First-principles data

HSE06 + SOC run on chalcopyrite ZnSiSb2, holes finished: Seebeck coefficient at 900 K (doping 1e+18 per cm³) = 538 μV/K, Seebeck coefficient at 900 K (doping 1e+19 per cm³) = 363 μV/K, Seebeck coefficient at 900 K (doping 1e+20 per cm³) = 187 μV/K, Seebeck coefficient at 900 K (doping 1e+21 per cm³) = 79 μV/K
HSE06 + SOC run on 2H-carborundum, holes finished: Seebeck coefficient at 900 K (doping 1e+18 per cm³) = 727 μV/K, Seebeck coefficient at 900 K (doping 1e+19 per cm³) = 529 μV/K, Seebeck coefficient at 900 K (doping 1e+20 per cm³) = 332 μV/K, Seebeck coefficient at 900 K (doping 1e+21 per cm³) = 153 μV/K
r2SCAN + SOC run on In3AgP2Te2 (P-4m2, #115), holes (remark: The undoped crystal's own electrons and holes change the coefficient by 10 μV/K or more up to 10¹⁹ per cm³ at 600 K and up to 10²⁰ at 900 K, and the second set's often at heavier doping and lower temperature too. Those values, of which some even have their sign reversed, hang on the gap, and on giving electrons and holes the same relaxation time. r2SCAN usually makes a gap too narrow. HSE06 gives these bands a gap of 0.60 eV) finished: Seebeck coefficient at 900 K (doping 1e+18 per cm³) = -96 μV/K, Seebeck coefficient at 900 K (doping 1e+19 per cm³) = 115 μV/K, Seebeck coefficient at 900 K (doping 1e+20 per cm³) = 314 μV/K, Seebeck coefficient at 900 K (doping 1e+21 per cm³) = 136 μV/K
HSE06 + SOC run on Ti2Sc2O7 (C2/m, #12), holes finished: Seebeck coefficient at 900 K (doping 1e+18 per cm³) = 841 μV/K, Seebeck coefficient at 900 K (doping 1e+19 per cm³) = 642 μV/K, Seebeck coefficient at 900 K (doping 1e+20 per cm³) = 444 μV/K, Seebeck coefficient at 900 K (doping 1e+21 per cm³) = 250 μV/K